Computed values

Within r2SCAN+rVV10, SbICl8 in #76 is found to have a per-atom electron population of the occupied Sb(5s) states of 1.3, a band center ε_5s − E_VBM of occupied Sb states of -10.47 eV, a per-atom electron population of the occupied Sb(5p) states of 2.2, a per-atom electron population of the occupied I(5p) states of 3.9, a per-atom electron population of the occupied Cl(3p) states of 5.3 and a band center ε_3p − E_VBM of occupied Cl states of -1.87 eV.

TiPt12In3 in P4/mmm was studied in r2SCAN meta-GGA, where its per-atom electron population of the occupied In(5p) states equals 2.1 and its centroid of the occupied In 5p PDOS (E_F = 0) equals -4.73 eV.

VAsO4 in P21/c was studied in r2SCAN meta-GGA, where its per-atom electron population of the occupied O(2p) states equals 5.0 and its band center ε_2p − E_VBM of occupied O states equals -4.89 eV.

Nd(SO4)(OH) in P21/c was studied in r2SCAN meta-GGA, where its per-atom electron population of the occupied O(2p) states equals 4.9 and its band center ε_2p − E_VBM of occupied O states equals -2.55 eV.

Within r2SCAN+rVV10, Cd(H2PO4)2·2H2O in #14 is found to have a per-atom electron population of the occupied O(2p) states of 5.0 and a band center ε_2p − E_VBM of occupied O states of -3.09 eV.

ordered PtGe0.5Si0.5 in #26 was studied in r2SCAN meta-GGA, where its per-atom electron population of the occupied Pt(5d) states equals 8.9, its centroid of the occupied Pt 5d PDOS (E_F = 0) equals -4.75 eV, its per-atom electron population of the occupied Ge(4s) states equals 1.5, its centroid of the occupied Ge 4s PDOS (E_F = 0) equals -9.76 eV, its per-atom electron population of the occupied Ge(4p) states equals 2.7 and its centroid of the occupied Ge 4p PDOS (E_F = 0) equals -5.04 eV.

Within r2SCAN meta-GGA, high-pressure spodumene (LiAlSi2O6) is found to have a per-atom electron population of the occupied Al(3p) states of 0.7, a band center ε_3p − E_VBM of occupied Al states of -4.17 eV, a per-atom electron population of the occupied Si(3p) states of 0.9, a band center ε_3p − E_VBM of occupied Si states of -4.59 eV, a per-atom electron population of the occupied O(2p) states of 5.2 and a band center ε_2p − E_VBM of occupied O states of -2.76 eV.

Within r2SCAN meta-GGA, Mg2Hg2OF6 in #227 is found to have a per-atom electron population of the occupied Hg(5d) states of 9.9, a band center ε_5d − E_VBM of occupied Hg states of -4.09 eV, a per-atom electron population of the occupied O(2p) states of 5.1, a band center ε_2p − E_VBM of occupied O states of -2.21 eV, a per-atom electron population of the occupied F(2p) states of 5.8 and a band center ε_2p − E_VBM of occupied F states of -2.69 eV.

Within r2SCAN+rVV10, RhPtAu2Bi6 in P21/c is found to have a per-atom electron population of the occupied Rh(4d) states of 8.5, a centroid of the occupied Rh 4d PDOS (E_F = 0) of -2.35 eV, a per-atom electron population of the occupied Pt(5d) states of 9.0, a centroid of the occupied Pt 5d PDOS (E_F = 0) of -3.51 eV, a per-atom electron population of the occupied Au(5d) states of 9.6 and a centroid of the occupied Au 5d PDOS (E_F = 0) of -4.83 eV.

Within r2SCAN meta-GGA, CdSbAsO6 in #163 is found to have a per-atom electron population of the occupied As(4s) states of 0.7, a band center ε_4s − E_VBM of occupied As states of -9.22 eV, a per-atom electron population of the occupied As(4p) states of 1.1, a band center ε_4p − E_VBM of occupied As states of -4.99 eV, a per-atom electron population of the occupied O(2p) states of 5.0 and a band center ε_2p − E_VBM of occupied O states of -2.28 eV.

Within r2SCAN meta-GGA, Sc3Pt2Sn3 in #189 is found to have a per-atom electron population of the occupied Sn(5p) states of 2.9 and a centroid of the occupied Sn 5p PDOS (E_F = 0) of -3.27 eV.

KPu2Br8 in P-1 was studied in r2SCAN+U, where its per-atom electron population of the occupied K(3p) states equals 6.0, its centroid of the occupied K 3p PDOS (E_F = 0) equals -13.02 eV, its per-atom electron population of the occupied Pu(6d) states equals 2.1, its per-atom electron population of the occupied Pu(5f) states equals 5.0, its centroid of the occupied Pu 5f PDOS (E_F = 0) equals -1.91 eV and its per-atom electron population of the occupied Br(4p) states equals 5.3.

Sr2MnO3S in #129 was studied in r2SCAN meta-GGA, where its per-atom electron population of the occupied Mn(3d) states equals 4.9, its centroid of the occupied Mn 3d PDOS (E_F = 0) equals -3.62 eV, its per-atom electron population of the occupied O(2p) states equals 5.1, its centroid of the occupied O 2p PDOS (E_F = 0) equals -2.86 eV, its per-atom electron population of the occupied S(3p) states equals 5.1 and its centroid of the occupied S 3p PDOS (E_F = 0) equals -1.22 eV.

C8H12NNaO10 in #2 was studied in r2SCAN+rVV10, where its per-atom electron population of the occupied H(1s) states equals 0.4 and its band center ε_1s − E_VBM of occupied H states equals -5.95 eV.

C10H18O4 in #2 was studied in r2SCAN+rVV10, where its per-atom electron population of the occupied C(2p) states equals 2.8, its band center ε_2p − E_VBM of occupied C states equals -3.85 eV, its per-atom electron population of the occupied H(1s) states equals 0.7, its band center ε_1s − E_VBM of occupied H states equals -4.02 eV, its per-atom electron population of the occupied O(2p) states equals 4.5 and its band center ε_2p − E_VBM of occupied O states equals -3.00 eV.

KAg2AlF6 in #148 was studied in r2SCAN meta-GGA, where its per-atom electron population of the occupied K(3p) states equals 6.0, its band center ε_3p − E_VBM of occupied K states equals -10.99 eV, its per-atom electron population of the occupied Ag(4d) states equals 10, its band center ε_4d − E_VBM of occupied Ag states equals -0.45 eV, its per-atom electron population of the occupied Al(3p) states equals 0.5 and its band center ε_3p − E_VBM of occupied Al states equals -4.63 eV.

Ba2SiP4 in #62 was studied in r2SCAN+rVV10, where its per-atom electron population of the occupied Ba(5p) states equals 6.0, its band center ε_5p − E_VBM of occupied Ba states equals -13.26 eV, its per-atom electron population of the occupied Si(3p) states equals 2.5, its per-atom electron population of the occupied P(3p) states equals 4.1 and its band center ε_3p − E_VBM of occupied P states equals -2.77 eV.

MnNiPt3 in Cmcm was studied in r2SCAN meta-GGA, where its per-atom electron population of the occupied Mn(3d) states equals 5.5, its centroid of the occupied Mn 3d PDOS (E_F = 0) equals -2.86 eV, its per-atom electron population of the occupied Ni(3d) states equals 8.7, its centroid of the occupied Ni 3d PDOS (E_F = 0) equals -2.12 eV, its per-atom electron population of the occupied Pt(5d) states equals 9.0 and its centroid of the occupied Pt 5d PDOS (E_F = 0) equals -3.45 eV.

Within r2SCAN+U, AgBiNiF6 in #163 is found to have a per-atom electron population of the occupied Ag(4d) states of 10, a band center ε_4d − E_VBM of occupied Ag states of -0.61 eV, a per-atom electron population of the occupied Bi(6s) states of 1.9, a band center ε_6s − E_VBM of occupied Bi states of -8.49 eV, a per-atom electron population of the occupied Bi(6p) states of 0.9 and a band center ε_6p − E_VBM of occupied Bi states of -5.21 eV.

Within r2SCAN meta-GGA, Ti3MoAs4 in #164 is found to have a per-atom electron population of the occupied As(4p) states of 3.8 and a centroid of the occupied As 4p PDOS (E_F = 0) of -3.82 eV.

C7H6CuIN4 in P-1 was studied in r2SCAN+rVV10, where its per-atom electron population of the occupied Cu(3d) states equals 9.7, its band center ε_3d − E_VBM of occupied Cu states equals -1.11 eV, its per-atom electron population of the occupied C(2p) states equals 2.4, its band center ε_2p − E_VBM of occupied C states equals -6.57 eV, its per-atom electron population of the occupied N(2p) states equals 3.0 and its band center ε_2p − E_VBM of occupied N states equals -6.02 eV.

HfTaCu in #129 was studied in r2SCAN meta-GGA, where its per-atom electron population of the occupied Hf(5d) states equals 3.2, its centroid of the occupied Hf 5d PDOS (E_F = 0) equals -2.08 eV, its per-atom electron population of the occupied Ta(5d) states equals 4.1, its centroid of the occupied Ta 5d PDOS (E_F = 0) equals -1.68 eV, its per-atom electron population of the occupied Cu(3d) states equals 9.7 and its centroid of the occupied Cu 3d PDOS (E_F = 0) equals -3.42 eV.

Fr3InBi2 in #72 was studied in r2SCAN+rVV10, where its per-atom electron population of the occupied In(5s) states equals 1.2, its band center ε_5s − E_VBM of occupied In states equals -4.90 eV, its per-atom electron population of the occupied In(5p) states equals 1.9, its per-atom electron population of the occupied Bi(6s) states equals 1.8, its band center ε_6s − E_VBM of occupied Bi states equals -9.93 eV and its per-atom electron population of the occupied Bi(6p) states equals 4.1.

Within r2SCAN meta-GGA, Hf2As in #58 is found to have a per-atom electron population of the occupied Hf(5d) states of 3.1, a centroid of the occupied Hf 5d PDOS (E_F = 0) of -2.21 eV, a per-atom electron population of the occupied As(4s) states of 1.4, a centroid of the occupied As 4s PDOS (E_F = 0) of -12.15 eV, a per-atom electron population of the occupied As(4p) states of 3.7 and a centroid of the occupied As 4p PDOS (E_F = 0) of -4.25 eV.